Simulation summary

At the optB88-vdW level, NaNbS2 (P63/mmc) (-1.5% uniaxial strain along [0001], other dimensions held) shows a hole conductivity effective mass (directional harmonic mean) of 0.633 mₑ.
At the PET-MAD-S 1.6+D3(BJ) (machine-learned potential) level, Al2NP (No. 160) (-2.4% isotropic strain within the (0001) plane) shows an average volume per atom of 14 Å3/atom.